Calculated properties

V₃MnIr₄ (Cmmm), silver replacing iridium (Ag_Ir) (site 2 of 2), 1 in 16 / r²SCAN (remark: doubtful) / density of states within about 0.4 eV of the Fermi level 0.723 states/eV per atom / spin polarisation near the Fermi level -21.56 % / net spin moment of the cell 1.184 μB / largest spin moment on one atom 3.489 μB
PtPdAgAl (P4mm), cadmium replacing aluminum (Cd_Al), 1 in 8 / MS-PBEl / density of states within about 0.4 eV of the Fermi level 0.264 states/eV per atom
CuAuO₂ (I4₁22) / LDA / density of states within about 0.4 eV of the Fermi level 0.467 states/eV per atom
CaInGaF₆ (P312) / PBEsol / lattice constant a 5.659 Å / lattice constant c 5.606 Å